Computed values

formula & case & method & remark & energy of the initial state relative to the neutral passivated site alone and H2S in the gas [eV] & energy of the transition state relative to the neutral passivated site alone and H2S in the gas [eV] \\
\hline
a Si dangling bond (backed by three O) near the interface of SiO2 on Si0.75Ge0.25(001) strained to Si & 3.6 Å into the amorphous SiO2 from interface 2, total charge 0, reaction: Si-H + H2S → Si-SH + H2 & RPBE & one path at one site in one model; not checked against measurements & 0.72 & 2.27 \\